Formula, Case, Method, Remark, "Log10 of the net rate per site in s⁻¹, ignoring competing reactions (250 °C)", "Log10 of the net rate per site in s⁻¹, ignoring competing reactions (400 °C)", "Log10 of the net rate per site in s⁻¹, ignoring competing reactions (550 °C)"
amorphous SiO2 surface bearing 4.1 OH groups per nm², "reaction O-H* + MoF6 → O-MoF5* + HF at a full inhibitor layer of ethanol (bound by EtOH + OH* → C2H5O* + H2O; 3.4 per nm²), in-plane cell area 1.45 nm², pressure of the gas 10 Pa", transition-state theory on optB88-vdW//r2SCAN+rVV10, not checked against measurements; one patch of a glass that a learned potential made; the slab has a lower form; with estimated vibrations, -11.3, -8.8, -7.2